Simulation summary

Formula, Case, Functional, Remark, Result
H transfer to the surface (Ti(CH3)Cl3* → Ti(CH2)Cl3* + H*) on the Al-terminated Al3Ti(110) slab with a preadsorbed Cl layer of 10.0 atoms nm⁻², supercell area of 1.4 nm², harmonic transition-state theory on RPBE//rev-vdW-DF2, "the surface itself rearranges; an adsorbed state may be short-lived; the layer has a lower arrangement that the search missed; the layer rearranges into a higher form than its reference, and a lower one may exist; may include a further rebuilding of the surface; a lower path may have been missed; may be too fast, as any rise to the separated fragments isn't counted; the reactant is unbound in this method, so this means little", log10 of the forward rate constant in s⁻¹ (200 °C) -18.9; log10 of the forward rate constant in s⁻¹ (300 °C) -13.6; log10 of the forward rate constant in s⁻¹ (400 °C) -9.9
amorphous Ga-Zn oxide (Ga:Zn = 1:1), "Ga atom (bonded to 5 O; 3.50 Å from the defect) at an O vacancy (charge 0; the missing O was bonded to 1 Ga and 3 Zn; nearest metals Zn at 1.6 Å, Zn at 1.6 Å, Zn at 1.9 Å, Ga at 2.2 Å and Ga at 3.2 Å)", r²SCAN, such values missed their lab check; a learned potential made the glass, quadrupole coupling C_Q of ⁷¹Ga -8.9 MHz; field-gradient asymmetry η 0.87